Simulation summary

compound	symmetry	case	observed	functional	remark	ω_max(Γ) [1/cm]
PbGe	#216	-	-	DFT-LDA	without LO-TO splitting	184
Si	#12	+0.8% isotropic strain within the (001) plane	unstrained Si (Fd-3m): highest zone-centre phonon 523 cm⁻¹ (298 K, Raman scattering)	DFT (PBE)	without LO-TO splitting	522
9R Li	R-3m	+2% uniaxial strain along [0001], other dimensions held	-	DFT (PBEsol)	without LO-TO splitting	264
Pb4TeSe3	Pm-3m	-	-	DFT (PBEsol)	without LO-TO splitting	105